Computed values

1. FHMg in Ima2, no. 46: r²SCAN calculated band-gap energy 5.65 eV
2. Mg2N4VZr in P2/m, no. 10: GGA-PBEsol volume 10.2 A^3/atom
3. InTa7 in Cmmm, no. 65, pressure: 6 GPa: MGGAC electronic DOS in a window of about ±0.2 eV centered on the Fermi energy 0.730 states/eV per atom
4. Ta4V5 in I4/mmm, on the lattice of Ta4Nb5: HSE calculated band-gap energy 0.00 eV